Calculated properties

Calculations on GaAs (F-43m) with Y on 3.12% of the Ga sites (6.9×10²⁰ cm⁻³) (periodic array of neutral dopants, at the undoped r2SCAN lattice, no spin-orbit coupling) with r2SCAN meta-GGA (remark: not checked against measurements) yield a number of free carriers per dopant in the host's bands of 0.00.

With LAK on r²SCAN+rVV10 geometries, we obtain for 2H-MoTe2 (P63/mmc) with N on 6.25% of the Te sites (1.6×10²¹ cm⁻³) (bulk layered crystal, periodic array of neutral dopants, at the undoped r2SCAN+rVV10 lattice, no spin-orbit coupling) (remark: not checked against measurements; one dopant per cell can't show mixed charge states) a number of free carriers per dopant in the host's bands of 0.00.